Calculated properties

Compound; Symmetry; Case; Theory; Remark; Result
Pd4Ni; I4/mmm; under uniaxial strain of +2% in the [110] direction; r2SCAN meta-GGA; without LO-TO splitting; highest phonon wavenumber at q = 0 (without LO–TO splitting) 235 cm-1
MoRhPt; I4mm; -; PBEsol+DMFT; -; "highest long-lived on-site d-electron moment in the paramagnetic (PM) phase 0.143 Bohr magnetons; max. instantaneous d moment 1.773 Bohr magnetons; m*/m_band 1.123"
HgZn3Se2Te2; P3m1; -; r2SCAN meta-GGA; -; atomic volume 27.2 Å3/atom
Bi2InS4Cl; C2/m; -; r2SCAN meta-GGA; -; "unit cell dimension a 12.53 Å; b lattice parameter 3.916 Å; c-axis lattice parameter 8.846 Å; D_calc 5.971 g/cm3; ⟨dNN⟩ 2.699 Å; angle between the a and c axes of the conventional cell 116.9 °"